When La substituting for Na in NaCu2 in Fd-3m (1 in 8) is calculated with PBEsol, the substitution energy is -0.90 eV. We ran PBEsol on a (110)-oriented D03 Fe3Ga surface (thickness t = 4.0 Å) and found that its density of states within about 0.2 eV of the Fermi energy is 1.041 states/eV per atom, its spin polarization near EF is -54.41 % and its largest local magnetic moment (spin contribution) is 2.615 μB. When a Lu_La center in La3Al in Pm-3m (site fraction 1/24) is calculated with PBEsol, the density of states within about 0.4 eV of the Fermi energy is 1.131 states/eV per atom. We ran MS2 on CrGaO3 in R3c and found that its largest local magnetic moment (spin contribution) is 2.845 μB. When Pt substituting for Ir in C15 ScIr2 in Fd-3m (6.25% Pt) is calculated with r2SCAN, the density of states within about 0.4 eV of the Fermi energy is 0.712 states/eV per atom. We ran r2SCAN on a (010)-oriented ScAlN2 surface in Pna21 (thickness t = 13.7 Å) and found that its calculated Eg (direct) is 3.062 eV. We ran SCAN on a (110)-oriented BeZnSe2 surface in I-42d (thickness t = 9.7 Å) and found that its EA is 3.26 eV. When a Cu_Zr center in HfSnZr2O6S2 in Fmm2 (site fraction 1/4) is calculated with PBEsol, the total spin magnetic moment of the cell is 1 μB and the largest local magnetic moment (spin contribution) is 0.500 μB.